First-principles data

Compound	Space group	Functional	Result
tetragonal Hf₂Pd₄Sb₄Zr	I-42m	r2SCAN	ratio of bulk to shear moduli (K/G) 2.45; longitudinal sound velocity 4.41 km s⁻¹; S-wave velocity VS 2.27 km s⁻¹; mean sound velocity vm 2.54 km s⁻¹; Debye temperature TD 267 K; lower limit of lattice thermal conductivity 0.62 W/m·K
orthorhombic Mo₂Si₅Ti₄	Ibam	r2SCAN	ε2^inter(3 eV) 16; ε2^inter(5 eV) 11
orthorhombic BrCN₃Y₂	Cmmm	r2SCAN	enthalpy of formation -1.50 eV atom⁻¹
trigonal SeTeTi	P3m1	r²SCAN+rVV10	N(EF) 0.34 per eV per atom